Simulation summary

Sn3Si4Ge7 (No. 44), aluminum-for-silicon substitution (site 4 of 4), 1 out of 8 | r2SCAN | substitution energy E_sub 0.0 eV
HfTi4NbN6 (P4mm) | HSE03 | density of states within about 0.4 eV of the Fermi energy 0.337 states/eV per atom
Zr3PdPtNiAl3 (No. 174) | LDA (remark: doubtful: it includes the strain energy of another functional's geometry) | enthalpy of formation -0.8 eV atom⁻¹
InGa4P2Sb3 (Cm), Si substituting for Ga (next to 1 P and 3 Sb), 1 in 12 | r²SCAN+SOC (remark: doubtful: it includes the strain energy of another functional's geometry) | substitution energy E_sub 1.5 eV
Au2Ag6Sb, film, in (010) orientation,, thickness t ≈ 13 Å (ordered-cell indices) | r2SCAN | work function Φ 4.1 eV
RbZnP (No. 187), (11-20) facet, 12.2 Å thin film | HISS+SOC | E_vac − E_CBM 1.8 eV
Ag3PTe4 (No. 31), (100) facet, 13.0 Å thin film | HSE03 | calculated band gap Eg 1.1 eV
Ni7Si (No. 225), germanium-for-silicon substitution, 1 out of 4 | rVV10 | density of states within about 0.4 eV of the Fermi energy 1.289 states/eV per atom | net spin magnetization integrated over the cell 10.48 μ_B | maximum spin magnetic moment on a single atom 0.582 μ_B